Calculated properties

compound  space group  system  theory  remark  isotropic ²⁷Al HFCC [MHz]  ²⁷Al dipolar hyperfine coupling b (A_∥ = a_iso + 2b) [MHz]
alpha-Al2O3  R-3c  Ga on Al's site next to Ga on Al's site, charge +1, spin 1/2, about C1 symmetry, nucleus: Al with 6 O at 1.85 to 1.97 Å, 3.31 Å from the atom with the most spin  PBEsol on HSE06 geometries  the isotropic part lacks core polarization  -6.61  0.60